First-principles data

* Cr2TaNbC4 (space group Cmmm): optPBE-vdW (remark: doubtful: it includes the strain energy of another functional's geometry) energy relative to the P2/m order 32.60 meV/atom
* Pt2NiZn (space group Pmmm), ISPIN = 1: r2SCAN density of states within about 0.4 eV of the Fermi level 1.193 states/eV per atom, energy relative to the ferromagnetic start 177.6 meV per Ni atom
* Mg3MnO4 (space group Pmmm): PBEsol energy of formation -2.37 eV per atom
* HfAu5Zn4 (space group P4/mmm), +2% biaxial strain in the (001) plane: PBEsol volume 16.1 Å³ per atom